crystal & symmetry & system & theory & remark & result \\
\hline
Ge-Ge bond cleavage in GeH(GeH$_3$)$_2$-GeH$_3$ (a cluster model of germanium) by OH⁻ in aqueous solution & - & 3 more waters included explicitly, 1 mol dm⁻³ etchant, proceeds directly with no adduct & LC-ωPBE-D3(BJ)/SMD//B3LYP-D4 & this method missed its lab check; no saddle was found, so a constrained structure stands in for it; in ωB97M-V/SMD it lies below a neighboring minimum, so is no barrier from that side & Gibbs energy at 25 °C of transition state 1 (Ge–O formation with Ge–Ge scission) with respect to the infinitely separated reactants 106.0 kJ mol⁻¹ \\
Rh (rhodium metal) & Fm-3m, #225 & In substituting for Rh at the (111) coherent twin boundary & DFT-r2SCAN & this method missed its lab check & change in fault energy per 1% of sites, estimated for a dilute random solid solution -3.6 mJ/m² \\
gaseous ZrCl & - & name: zirconium monochloride & binary-encounter-Bethe (BEB) theory on Hartree-Fock orbitals with an ωB97M-V threshold & not checked against measurements; Hartree-Fock's electronic state may differ from DFT's; a ground state's spin is unsure & electron-impact ionisation rate coefficient for Maxwellian electrons at kT = 2 eV 1.5e-15 m³/s; electron-impact ionisation rate coefficient for Maxwellian electrons at kT = 3 eV 6.8e-15 m³/s; electron-impact ionisation rate coefficient for Maxwellian electrons at kT = 5 eV 2.8e-14 m³/s; electron-impact ionisation rate coefficient for Maxwellian electrons at kT = 10 eV 9.7e-14 m³/s \\
W 3-mer on clean Si(100) reconstructed p(2×2) with buckled dimers & - & most stable cluster geometry obtained, surface reaction not included & DFT-PBEsol & the same calculation in r2SCAN+rVV10 missed its lab check; may include a change of the surface itself; an atom lies within the surface; rests on an intact structure that is metastable against reacting with the surface; a cluster reacted with the surface in this method; the flat form isn't level & reaction energy for cluster(N) → cluster(N−1) + isolated adatom, all adsorbed 1.17 eV \\
wurtzite aluminum nitride & - & C in an interstitial position (C$_{i}$), charge +1, spin 1/2, about Cs symmetry, nucleus: Al with 4 N at 1.84 to 1.91 Å, 1.91 Å from the atom with the most spin & DD-PBE0 on HSE06 geometries & the isotropic part lacks core polarization & a$_{iso}$(²⁷Al) -8.94 MHz; axial hyperfine coupling constant b of ²⁷Al with A∥ = a + 2b 0.76 MHz \\
gas-phase reaction AlH(CH3)Cl → Al(CH3) + HCl & - & - & optB88-vdW//PBE0-D3(BJ) & the same calculation in ωB97M-V missed its lab check & molar reaction enthalpy at 298 K 265.4 kJ mol⁻¹ \\
reaction SiH2Cl* → SiHCl* + H* on Si-terminated ZrSi2(021) (axes c < a < b) & - & - & harmonic transition-state theory on rev-vdW-DF2 & this method missed its lab check on barriers & lg(k$_{fwd}$/s⁻¹) at 200 °C 8.7; lg(k$_{fwd}$/s⁻¹) at 300 °C 9.4; lg(k$_{fwd}$/s⁻¹) at 400 °C 9.9; log10 of the reverse rate coefficient in s⁻¹ per surface site at 300 °C, for unit coverages of the reacting species 6.6 \\
W$_5$Si$_3$ (pentatungsten trisilicide) & I4/mcm, #140 & off-stoichiometric, +0.2 at.% W & r2SCAN + transition-state theory with r2SCAN vibrations & this method missed its lab check on diffusion in compounds; leaves out a mechanism that could be faster; a lower path may exist & activation energy for net-transport (non-tracer) diffusion of W in the basal plane at 300 °C 5.21 eV; log10 D of W (D in cm²/s, net transport, not tracer) at 100 °C, perpendicular to the c axis -69.9; log10 D of W (D in cm²/s, net transport, not tracer) at 300 °C, perpendicular to the c axis -45.4; log10 D of W (D in cm²/s, net transport, not tracer) at 400 °C, perpendicular to the c axis -38.6; pre-exponential factor of the net-transport (non-tracer) diffusion coefficient of W in the basal plane 3 cm²/s; basal-plane activation volume ΔV* of the net-transport diffusion coefficient of W (not the tracer coefficient) 1.37 atomic volumes \\